Q: What does r²SCAN give for FeCoNi2 in P4/mmm?
A: The average volume per atom is 11 A^3/atom.